[HSE06 with spin-orbit coupling where it matters, over all directions] anatase (TiO₂): mean electron mass = 0.64 m_e; vs experimental value: electron mass = 1 m_e (anatase, smallest effective mass, slightly oxygen-deficient)
[HSE06 with spin-orbit coupling where it matters, over all directions] As2 Be3 Se2 Si1 (P4̄m2, #115): mean electron mass = 0.34 m_e
[r2SCAN, without spin-orbit coupling, over all directions] ScSnS3 (R-3): mean electron mass = 0.74 m_e
[HSE06 with spin-orbit coupling where it matters, over all directions] ZnSnN2 (Pmc21): mean electron mass = 0.13 m_e
[HSE06 with spin-orbit coupling where it matters, over all directions] DyAgSe2 (I41md) (remark: without spin-orbit coupling): mean electron mass = 0.22 m_e
[HSE06 with spin-orbit coupling where it matters, over all directions] Cd2 F7 Ga1 (Pnma, #62), carriers: electrons: mean electron mass = 0.45 m_e
[HSE06 with spin-orbit coupling where it matters, over all directions] Ga1 N1 O1 Zn1 (R3m, #160): mean electron mass = 0.22 m_e
[r2SCAN+rVV10, without spin-orbit coupling, over all directions] ScSnSe3 (P-31m): mean electron mass = 0.79 m_e
[r2SCAN, without spin-orbit coupling, over all directions] Cd2 O6 Pb1 Ti1 (R3, #146): mean electron mass = 0.34 m_e
[DFT (r2SCAN)] Be1 Br2 Se2 Zn2 (P4̄m2, #115): mean electron mass = 0.41 m_e
[r2SCAN, over all directions] Ba1 P10 Si7 (P1, #1): mean electron mass = 0.39 m_e
[HSE06 with spin-orbit coupling where it matters, over all directions] cubic ZnSe: mean electron mass = 0.14 m_e; vs experimental value: electron mass = 0.142 m_e (from low-temperature measurements)